Simulation summary

Within transition-state theory on r2SCAN+rVV10, the reaction O-Ge(OMe)3* + H2O → O-Ge(OH)(OMe)2* + MeOH (co-reactant's ligand exchange; following O-H* + Ge(OMe)4 → O-Ge(OMe)3* + MeOH; the grafted Ge is bonded to one O of the surface) on α-cristobalite SiO2(101) with a single-silanol surface concentration of 4.9 × 10¹⁴ cm⁻² (computational cell spanning 1.63 nm^2) (remark: this method missed its lab check on barriers; a higher saddle may lie on the way; the products lie above the transition state) is found to have a log10 of the first-order rate constant in s⁻¹ for barrier crossing from the adsorbed state at 300 °C of 6.3 and a log10 of the first-order rate constant in s⁻¹ for barrier crossing from the adsorbed state at 400 °C of 7.2.
Within transition-state theory on r2SCAN+rVV10, the etch step (*Ge)GeHCl2 → *GeCl + GeHCl(g) (GeHCl leaving) on Ge(111), with one H on each top Ge atom (1.25 nm² cell) (remark: this method missed its lab check on barriers; a lower path may exist; the products lie above the transition state; the saddle may be that of another motion) is found to have a log10(k/s⁻¹) for barrier crossing at 25 °C of -9.6, a log10(k/s⁻¹) for barrier crossing at 250 °C of 0.5 and a log10(k/s⁻¹) for barrier crossing at 600 °C of 5.9.